Computed values

With HSE06 hybrid DFT, we obtain for the complex formed by a substitutional Ti impurity at the Zr site and a substitutional Ge impurity at the Zr site in monoclinic ZrO$_{2}$ (most stable geometry for each charge state) (remark: the pair may not be bound; not checked against measurements) a relaxation volume in charge state -3 with the Fermi level at the valence band maximum of 8.0 Å^3 and a trace of the relaxation volume tensor for q = -3, E$_{F}$ at the CBM of 9.7 Å^3. Calculations on a Ga atom (with a share of the trapped electrons; neighbours O at 1.87, 1.89 and 1.91 Å; nearest metal In at 2.62 Å; 1.72 Å from the defect) at an O vacancy holding one H (charge -1; as H on metal; the missing O was bonded to 1 In and 2 Ga; nearest metals Ga at 1.7 Å, In at 1.8 Å, Ga at 2.1 Å, Ga at 3.0 Å and Ga at 3.5 Å) in amorphous 2:3:1 indium-gallium-zinc oxide with HSE06 on r2SCAN geometries (remark: such values missed their lab check; a learned potential made the glass; the structure isn't a minimum in HSE06; metals trap two of the electrons, and in HSE06 such forms are almost never as stable as charge +1; includes a lasting rearrangement of the glass) yield a ⁷¹Ga C_Q of -14.1 MHz and an asymmetry parameter η of the electric field gradient tensor of 0.17. Calculations on the band of the bend of CH bonded to two C and W (mixed with the bend of CH bonded to two C and three W; C-C stretch of CH bonded to two C and W; the higher in wavenumber of 2 such; one mode per cell) at the reacting site after the step RuCp2 → Ru(C5H5)* + C5H5* on bare tungsten (110) substrate (lateral cell size 1.1 nm²) with r2SCAN+rVV10 (remark: not checked against measurements; the product may have lower forms) yield an I$_{IR}$ per cell (E ⊥ surface) of 0.2 km/mol. With r2SCAN+rVV10 on rev-vdW-DF2 geometries, we obtain for an ordered monolayer of the thiol C4H10S (R-SH → RS* + H*, R = butyl, H* on a surface anion) on unpassivated (110) face of rutile-structured GeO$_{2}$ (remark: this kind of calculation missed its lab check; sensitive to the slab's thickness; at one density or more, not every molecule is bonded to the surface; at one density or more, protons moved, so the layer isn't quite the equation's product) a grafting density σ with minimum energy per molecule (σ = 2.8, 3.74 or 4.2) of 2.80 molecules/nm². Calculations on Ta(CH$_{3}$)$_{3}$Cl$_{2}$ + SiH$_{3}$N(CH$_{3}$)$_{2}$ → Ta(N(CH$_{3}$)$_{2}$)(CH$_{3}$)$_{3}$Cl + SiH$_{3}$Cl (ligand exchange, gas phase) with ωB97X-D3(BJ) yield a newly formed Ta–N bond distance in product 1 of 1.93 angstrom, a first-product Mayer bond order for the newly created Ta–N bond of 1.25, a Hirshfeld stockholder charge on the first product's tantalum atom of 0.68 e, a Si-Cl distance (new bond, second product) of 2.05 angstrom, a MBO(Si–Cl) for the new bond in the second product of 1.13 and a Hirshfeld charge of the silicon atom in the second product of 0.34 e. Calculations on atomic H adsorbed on Si-terminated NiSi$_{2}$(111) precovered with 10.4 Si per nm² (simulation cell of 1.15 nm² in the surface plane) with rev-vdW-DF2 yield a q$_{ads}$ (Bader) of -0.61 e, a ΔWF on adsorption of -0.13 eV and a maximum harmonic vibrational wavenumber of the adsorbate of 2054 cm^-1. With r2SCAN-D4//rev-vdW-DF2, we obtain for solid Hf(C12H28N2Si2)2 (C12H28N2Si2 has SMILES C[Si](C)(C)[N-]C1CCCCC1[N-][Si](C)(C)C) (molecular crystal (space group P31, 3 formula units/primitive cell), hypothetical packing transplanted from the Zr analogue) (remark: the same calculation in rev-vdW-DF2 missed its lab check on differences between like compounds) a static sublimation energy without vibrational contributions of 125.6 kJ mol⁻¹, a Δ$_{sub}$H at 298 K (approximated by static Δ$_{sub}$E − 2RT) of 120.6 kJ mol⁻¹ and a change in D4 dispersion energy on sublimation (static, gas minus crystal) of 98.3 kJ mol⁻¹. With rev-vdW-DF2, we obtain for an ordered monolayer of the carboxylic acid C13H10O2 (R-COOH → RCOO* + ½ H2, R = biphenyl-4-yl) on adsorbate-free Ta(110) surface (remark: not checked against measurements; a small difference, which magnifies errors; at one density or more, a carboxylate has bent over, and binds through its carbon too) a differential reaction energy per molecule from 3.72 to 4.35 molecules/nm² (negative = favorable) of -3.5 eV and a differential reaction energy per molecule from 4.35 to 5.21 molecules/nm² (negative = favorable) of -0.6 eV. Calculations on an O atom (bonded to 3 Ga; 3.90 Å from the defect) at interstitial H (charge +1; as a hydroxyl; nearest metals Ga at 2.4 Å, Zn at 2.7 Å, In at 2.7 Å, Ga at 2.8 Å and In at 3.2 Å) in amorphous 3:2:1 indium-gallium-zinc oxide with r2SCAN meta-GGA (remark: such values missed their lab check; a learned potential made the glass) yield a nuclear quadrupole coupling constant C_Q of ¹⁷O of 4.96 MHz and an asymmetry parameter η of the electric field gradient tensor of 0.32. Calculations on the complex formed by a substitutional Zr impurity at the Al site and a substitutional C impurity at the N site in aluminum nitride AlN (charge +1, spin 1/2, about C3v symmetry, nucleus: Al with 4 N at 1.89 to 1.90 Å, 2.87 Å from the atom with the most spin) with HSE06 hybrid DFT yield an e²qQ/h of ²⁷Al of 1.75 MHz, a η$_{Q}$ of 0.00, an integrated spin magnetization in the atom's Voronoi volume of -0.001 electrons, a N$_{s}$↑ − N$_{s}$↓ in the atom's PAW sphere of 0.001 electrons and an integrated p spin density inside the atomic PAW sphere of -0.002 electrons. Calculations on the elementary step AlClI* + * → AlI* + Cl* on NiAl(100) with Al termination with harmonic transition-state theory on r2SCAN+rVV10//rev-vdW-DF2 (remark: the same calculation in rev-vdW-DF2 missed its lab check on barriers) yield a base-10 logarithm of the forward reaction rate constant in s⁻¹ at 200 °C of 9.4, a base-10 logarithm of the forward reaction rate constant in s⁻¹ at 300 °C of 9.9, a base-10 logarithm of the forward reaction rate constant in s⁻¹ at 400 °C of 10.3 and a log10 of the reverse rate constant in s⁻¹ at 300 °C, per site at unit coverages of 5.4. With r2SCAN+rVV10, we obtain for wurtzite GaN co-doped with Zn (16.7% of cation sites) and Ti (16.7% of cation sites) ((0001) film under 0% biaxial strain, one quasirandom Ga$_{32}$Zn$_{8}$Ti$_{8}$N$_{48}$ supercell, lowest of the unconstrained polarization-reversal paths found, 48 f.u. reversed) (remark: not checked against measurements) an energy barrier for polarization reversal of 99.1 meV per formula unit. Calculations on the complex formed by a substitutional Ga impurity at the Al site and a substitutional Cl impurity at the O site in α-Al$_{2}$O$_{3}$ (charge 0, spin 1/2, about C1 symmetry, nucleus: O with 3 Al at 1.81 to 1.90 Å and 1 Ga at 2.03 Å, 2.03 Å from the atom with the most spin) with r2SCAN on HSE06 geometries (remark: this charge is never the stable one) yield an integrated spin magnetization in the atom's Voronoi volume of 0.117 electrons. With r2SCAN on HSE06 geometries, we obtain for the complex formed by a substitutional N impurity at the C site and a substitutional Be impurity at the Si site in 4H-SiC (space group P6$_{3}$mc) (4H polytype, charge 0, spin 1/2, on the hexagonal site of C and the hexagonal site of Si, about Cs symmetry, nucleus: N with 3 Si at 1.85 Å and 1 Be at 1.89 Å, part of the defect, 3.25 Å from the atom with the most spin) a ¹⁴N nuclear quadrupole coupling constant of -1.19 MHz and an integrated spin magnetization in the atom's Voronoi volume of 0.009 electrons. With r2SCAN molecular dynamics, we obtain for the recoil ejection of MoO from the surface of monolayer of MoS2, then modified (S replaced by 2 O: 8.6 per nm²) (outward-normal kick to the whole MoO group incl. shared ligands, 3 Mo-S, 3 Mo-O and 1 O-Mo bonds to the surface, Mo 3.35 Å below the highest atom, 1.40 nm² cell, 0 K, one trajectory, 11.96 eV recoil, departing fragment = kicked atoms plus ligands that stayed on them, minus any that broke away) a height gained by the departing fragment at t = 125.77 fs of 3.53 angstrom, a height gained by the departing fragment at t = 167.59 fs of 4.02 angstrom and a height gained by the departing fragment at t = 221.59 fs of 4.51 angstrom. With PBEsol ΔSCF on r2SCAN+rVV10 geometries, we obtain for a Cl atom (bonded to Ga of the surface) of reacted HCl (split into Cl (on Ga) and H (on N)) on pristine GaN(10$\bar{1}$0) (at a coverage of 1.01/nm²) (remark: not checked against measurements; other products may be lower) a ΔBE(Cl 2p3/2) vs. Cl bonded to H in HCl(g) of -3.98 eV.